DFT results

amorphous In-Ga-Zn oxide (In:Ga:Zn = 2:1:1), In atom (bonded to 6 O; 2.91 Å from the defect) at interstitial H (charge +1; as a hydroxyl; nearest metals Zn at 2.4 Å, In at 2.6 Å, Zn at 2.6 Å, Ga at 2.7 Å and In at 2.8 Å); r2SCAN meta-GGA (remark: not checked against measurements; a learned potential made the glass; includes a lasting rearrangement of the glass; without the cell's charged background, about 0.2 eV higher per unit of positive charge; with the core hole its sign may differ); In 1s BE shift (initial state only) vs. mean In BE of the defect-free film: -0.41 eV; change in the atom's initial-state In 1s binding energy on introducing the defect: -0.14 eV